compound & space group & case & method & result \\
\hline
tetragonal AlRh$_{2}$Ta(1 1 0) & No. 123 & 4.1 Å film & HSE03 & N(E) within ~0.2 eV of E$_{F}$ 0.596 states/eV per atom \\
cubic W$_{3}$Nb(1 1 0) & No. 225 & 6.7 Å film & WC & WF 4.56 eV \\